{"formula": "rhombohedral La2CBr", "sg": "R-3m", "xc": "r2SCAN", "net magnetic moment μ [μB per atom]": 0.00}
{"formula": "orthorhombic SnOsS", "sg": "Pmn21", "xc": "PBEsol", "ΔHf [eV atom⁻¹]": -0.22}
{"formula": "Pt2TeIBr", "sg": "Imm2", "xc": "r2SCAN+D4", "ρ [g/cm^3]": 8.40, "ΔE vs. competing phases [meV per atom]": 39}
{"formula": "TlI-type SnS", "xc": "HSE06+D3", "net magnetic moment μ [μB per atom]": 0.00}
{"formula": "trigonal Ca2Hg2Po", "sg": "P-3m1", "xc": "r2SCAN", "ρ [g/cm^3]": 7.71, "ΔE vs. competing phases [meV per atom]": 42, "cohesion energy [eV atom⁻¹]": 2.38, "total density of states (TDOS) at EF [per eV per atom]": 0.25}
{"formula": "Sr3Co4Ge4", "sg": "I-43m", "xc": "r2SCAN", "ΔHf [eV atom⁻¹]": -0.34}
{"formula": "Li2TiS3", "sg": "C2/c", "xc": "HSE06", "calculated direct band gap [eV]": 2.00}
{"formula": "cubic PdAlGe", "sg": "F-43m", "xc": "r2SCAN", "width of the spectral range with hyperbolic behavior [eV]": 0.00, "C*": 13, "L* colour parameter": 69, "redness (a*)": 10, "b* value": -9, "minimum ħω_p over polarizations [eV]": 7.08}
{"formula": "tetragonal Li2TlLuO4", "sg": "I-4m2", "xc": "r2SCAN", "high-frequency relative permittivity": 4.98, "frequency of the lowest-lying optical mode [cm^-1]": 41, "frequency of the highest optical mode at the Γ point (LO–TO splitting included) [cm^-1]": 622, "vibrational frequency of lithium moving in phase with its own copies [cm^-1]": 268}
{"formula": "triclinic Zr(SCN)2Cl2", "sg": "P-1", "xc": "r2SCAN+D4", "volume per atom [Å³ per atom]": 21.9}
{"formula": "orthorhombic CsLuMgS3", "sg": "Cmcm", "xc": "r2SCAN", "calculated bandgap energy [eV]": 3.39}
{"formula": "hexagonal Ti2MoGeC2", "sg": "P63/mmc", "xc": "r2SCAN", "ρ [g/cm^3]": 6.50, "ΔE vs. competing phases [meV per atom]": 79, "cohesion energy [eV atom⁻¹]": 6.32, "total density of states (TDOS) at EF [per eV per atom]": 0.43}
{"formula": "rhombohedral PbSnTe2", "sg": "R-3m", "xc": "r2SCAN, of the electrons alone, at long wavelengths", "optical birefringence": 0.004, "refractive index": 5.779}
{"formula": "NaDyPb2", "sg": "P4/mmm", "xc": "r2SCAN", "ρ [g/cm^3]": 8.86, "ΔE vs. competing phases [meV per atom]": 70, "total density of states (TDOS) at EF [per eV per atom]": 0.50}
{"formula": "orthorhombic Rb4MgZnO4", "sg": "I222", "xc": "HSE06", "net magnetic moment μ [μB per atom]": 0.00}
{"formula": "tetragonal LuAgTe2", "sg": "I41/amd", "xc": "r2SCAN+rVV10", "remark": "without LO-TO splitting", "highest phonon wavenumber at q = 0 (without LO–TO splitting) [cm^-1]": 145}
{"formula": "monoclinic HAsO2", "sg": "Pc", "xc": "r2SCAN+D4", "ΔHf [eV atom⁻¹]": -1.18}
{"formula": "monoclinic BaIn2Br4", "sg": "P21/m", "xc": "r2SCAN+rVV10", "net magnetic moment μ [μB per atom]": 0.00}
{"formula": "orthorhombic Na2CuGaP2", "sg": "Pmmn", "xc": "r2SCAN+rVV10", "net magnetic moment μ [μB per atom]": 0.00}
{"formula": "hexagonal NaCuSe", "sg": "P63/mmc", "xc": "HSE06", "calculated bandgap energy [eV]": 1.11}
{"formula": "Ti3ReC4", "sg": "R-3m", "xc": "r2SCAN", "volume per atom [Å³ per atom]": 10.1}
{"formula": "orthorhombic SrPdAsP", "sg": "Amm2", "xc": "r2SCAN+rVV10", "principal EFG component Vzz at As [10²¹ V/m²]": 18.32, "EFG asymmetry parameter η at As": 0.40, "⁷⁵As nuclear quadrupole resonance (NQR) frequency [MHz]": 70.7, "nuclear quadrupole coupling constant (NQCC) of ⁷⁵As [MHz]": 137.8}
{"formula": "tetragonal RbCo2As2", "sg": "I4/mmm", "xc": "r2SCAN", "ΔHf [eV atom⁻¹]": -0.36}
{"formula": "ScGe2", "sg": "Cmcm", "xc": "r2SCAN", "ρ [g/cm^3]": 5.72, "ΔE vs. competing phases [meV per atom]": 21, "cohesion energy [eV atom⁻¹]": 4.50, "total density of states (TDOS) at EF [per eV per atom]": 0.37}
{"formula": "tetragonal YRh2B2C", "sg": "I4/mmm", "xc": "r2SCAN", "ρ [g/cm^3]": 7.42, "cohesion energy [eV atom⁻¹]": 6.51, "total density of states (TDOS) at EF [per eV per atom]": 0.335}
{"formula": "TlI-type AgCl", "xc": "r2SCAN", "ε(0)": 22.1, "expt.": "AgCl (Fm-3m): static permittivity = 11.15 (298 K)"}
{"formula": "tetragonal KAuCl3", "sg": "I4/m", "xc": "r2SCAN+rVV10", "ΔHf [eV atom⁻¹]": -1.21}
{"formula": "ThTi2O6", "sg": "P-31m", "xc": "HSE06", "calculated direct band gap [eV]": 5.00, "calculated SOC-corrected band gap [eV]": 4.83, "ρ [g/cm^3]": 6.28, "ΔE vs. competing phases [meV per atom]": 17, "expt.": "ThTi2O6 (β, brannerite, C2/m): density = 6 g/cm³ (single crystal, directly measured)"}
{"formula": "LiNbO2", "sg": "P63/mmc", "xc": "r2SCAN", "ΔHf [eV atom⁻¹]": -2.61}
{"formula": "tetragonal MgCdSn2P4", "sg": "I-42m", "xc": "r2SCAN with independent particles and r2SCAN's gap, where absorption reaches 1 per μm", "photon energy at α = 1 × 10⁴ cm⁻¹ [eV]": 0.92}
{"formula": "tetragonal Cs4MoO5", "sg": "I4", "xc": "r2SCAN", "ΔHf [eV atom⁻¹]": -1.97}
{"formula": "hexagonal CaPdP", "sg": "P63/mmc", "case": "wavelength: 620, thickness: 10", "xc": "r2SCAN", "b* value": 9, "C*": 10, "solar absorptivity of a planar surface [%]": 46, "visible light transmittance of a film 10 nm thick [%]": 42, "width of the spectral range with hyperbolic behavior [eV]": 0.66, "polarization contrast in reflectance at 620 nm [points]": 16}